Computed values

Calculations on N on O's site in amorphous InGaZnO4 (at an O site originally bonded to Ga at 1.86 Å, In at 2.17 Å, Zn at 2.18 Å, Zn at 2.19 Å) with DFT-HSE06 (remark: a learned potential made the glass; not checked against measurements, and a related check on crystals missed; one site in one model) yield a reaction energy of filling the O vacancy (negative if favourable) (from ½N2, charge 0 when empty and -1 when filled, Fermi level at the conduction band minimum) of 0.27 eV and a reaction energy of filling the O vacancy (negative if favourable) (from ½N2, charge +2 when empty and -1 when filled, Fermi level at the conduction band minimum) of 0.21 eV.